Calculated properties

CaFeO3 (space group Pnma) was studied in r2SCAN meta-GGA (remark: the magnetic order is undecided), where its magnetization M equals 0.0 Bohr magnetons per atom.

orthorhombic Li₄Mn₂Sb₃ (lithium manganese antimonide) (space group Cmc2₁, #36) was studied in r2SCAN meta-GGA, where its magnetization M equals 1.0 Bohr magnetons per atom.

rhombohedral Mn₄Rh₄IrSb (manganese rhodium iridium antimonide) (space group R3m, #160) was studied in r2SCAN+rVV10, where its magnetization M equals 1.8 Bohr magnetons per atom.

Within GGA-PBE, orthorhombic Zn₂NI (space group Pnma, #62) is found to have a magnetization M of 0.0 Bohr magnetons per atom.

Ba2ZnO2I2 (space group C2/m) was studied in r2SCAN meta-GGA, where its magnetization M equals 0.0 Bohr magnetons per atom.

hexagonal Zr₂Ni₃Si (zirconium nickel silicide) (space group P6₃/mmc, #194) was studied in r2SCAN meta-GGA, where its magnetization M equals 0.0 Bohr magnetons per atom.

Within PBE0, RbTl4F5 (space group R3) is found to have a magnetization M of 0.0 Bohr magnetons per atom.

tetragonal CsK₃Pd₂H₄ (cesium potassium palladium hydride) (space group P4/mmm, #123) was studied in r2SCAN meta-GGA, where its magnetization M equals 0.0 Bohr magnetons per atom.

LiCuMn3S4 (space group Pban) was studied in GGA-PBE, where its magnetization M equals 0.0 Bohr magnetons per atom.

monoclinic V₄O₅ (vanadium oxide) (space group C2/m, #12) was studied in r2SCAN+U, where its magnetization M equals 0.0 Bohr magnetons per atom.

Within r2SCAN+U, triclinic Ni₃SbO₆ (space group P1, #1) is found to have a magnetization M of 0.0 Bohr magnetons per atom.

Within r2SCAN meta-GGA, orthorhombic cupric selenate (CuSeO₄) (space group Cmcm, #63) is found to have a magnetization M of 0.0 Bohr magnetons per atom.

Rb2Fe2O5 (space group C2/m) was studied in r2SCAN+U, where its magnetization M equals 0.0 Bohr magnetons per atom.

Within r2SCAN meta-GGA, marcasite-type ruthenium diantimonide is found to have a magnetization M of 0.0 Bohr magnetons per atom.

Within r2SCAN+U, orthorhombic manganous oxide (MnO) (space group Cccm, #66) is found to have a magnetization M of 0.0 Bohr magnetons per atom.

Within r2SCAN meta-GGA, YNi3Rh2Si3 (space group Cmcm) is found to have a magnetization M of 0.0 Bohr magnetons per atom.

Within r2SCANh, ZnBeSe2 (space group Pmc21) is found to have a magnetization M of 0.0 Bohr magnetons per atom.

Within GGA-PBE, YAu4In (space group F-43m) is found to have a magnetization M of 0.0 Bohr magnetons per atom.

Within r2SCAN+U, rhombohedral NaFeO₃ (sodium iron oxide) (space group R3̄, #148) is found to have a magnetization M of 0.0 Bohr magnetons per atom.

Within GGA-PBE, orthorhombic TaRuSi (tantalum ruthenium silicide) (space group Ima2, #46) is found to have a magnetization M of 0.0 Bohr magnetons per atom.

Mg4CoNi3Si4 (space group P-42m) was studied in r2SCAN meta-GGA, where its magnetization M equals 0.0 Bohr magnetons per atom.

rhombohedral Li₅Ca₂Zr₃N₇ (lithium calcium zirconium nitride) (space group R3m, #160) was studied in GGA-PBEsol, where its magnetization M equals 0.0 Bohr magnetons per atom.

Within r2SCAN+D4, orthorhombic P₂SeS (space group Ama2, #40) is found to have a magnetization M of 0.0 Bohr magnetons per atom.

beta-magnesium silver antimonide (space group P4/nmm, #129) was studied in r2SCAN+rVV10, where its magnetization M equals 0.0 Bohr magnetons per atom.

cubic Ti₆OsPt intermetallic (space group Pm3̄, #200) was studied in GGA-PBE, where its magnetization M equals 0.0 Bohr magnetons per atom.

Within r2SCAN+rVV10, tetragonal K₃AgI₄ (potassium silver iodide) (space group P4̄2₁c, #114) is found to have a magnetization M of 0.0 Bohr magnetons per atom.

tetragonal BaTh₂S₄ (barium thorium sulfide) (space group I4̄2d, #122) was studied in r2SCAN meta-GGA, where its magnetization M equals 0.0 Bohr magnetons per atom.

hexagonal tungsten monoboride (WB) (space group P6̄m2, #187) was studied in GGA-PBE, where its magnetization M equals 0.0 Bohr magnetons per atom.

tetragonal NbOs₂Ir intermetallic (space group P4/mmm, #123) was studied in r2SCAN meta-GGA, where its magnetization M equals 0.0 Bohr magnetons per atom.

Within r2SCAN meta-GGA, tetragonal BaIrSnF (barium iridium tin fluoride) (space group P4/nmm, #129) is found to have a magnetization M of 0.0 Bohr magnetons per atom.

K4BaTe3 (space group I4/mcm) was studied in GGA-PBE, where its magnetization M equals 0.0 Bohr magnetons per atom.

Within GGA-PBE, monoclinic RbPbLuF₆ (rubidium lead lutetium fluoride) (space group Pc, #7) is found to have a magnetization M of 0.0 Bohr magnetons per atom.